LDA run on Sn3Bi2Se6 (P-31m) (remark: doubtful: it includes the strain energy of another functional's geometry) finished: formation energy = -0.31 eV per atom
rVV10 run on Sn3ZrSSe7 (Cm) finished: formation energy = -0.57 eV per atom
HSE06 run on Ni2In5 (C2/m) finished: formation energy = 0.03 eV per atom
vdW-DF3-opt2 run on Au9Zn2 (C2/m) (remark: doubtful: it includes the strain energy of another functional's geometry) finished: formation energy = -0.09 eV per atom
r²SCAN run on Ca2Ag (I4/mmm) finished: formation energy = -0.20 eV per atom
TPSS run on ZrPd2NiSi4 (Pm) (remark: doubtful: it includes the strain energy of another functional's geometry) finished: formation energy = -0.51 eV per atom
r²SCAN run on Ni2FeGaN (P4/mmm) finished: formation energy = -0.18 eV per atom
optPBE-vdW run on RbNiF6 (R-3m) finished: formation energy = -1.82 eV per atom
rev-vdW-DF2 run on indium bismuthide (P-6m2) finished: formation energy = 0.06 eV per atom
PET-MAD-S 1.6 (machine-learned potential) run on Ta6CN5 (Amm2) finished: formation energy = -1.15 eV per atom
optB86b-vdW run on TaCoSi (R-3m) (remark: doubtful: it includes the strain energy of another functional's geometry) finished: formation energy = -0.19 eV per atom
SevenNet-0 (machine-learned potential) run on Na2AgCuTe2 (P-6m2) finished: formation energy = -0.50 eV per atom